First-principles data

We ran DFT-r2SCAN on the vacancy-H pair (V_{Zn}–H_{i}) in zinc-blende ZnSe (charge -1) and found that its net Bader charge of one selenium atom located 2.1 Å from the centre of the defect is -0.38 e, its average Bader charge of 3 Se atoms 2.5 Å from the defect center is -0.76 e, its average Bader charge of 3 Zn atoms 3.6 Å from the defect center is 0.80 e, its average Bader charge of 5 Zn atoms 4.0 Å from the defect center is 0.79 e and its average Bader charge of 3 Zn atoms 4.4 Å from the defect center is 0.79 e.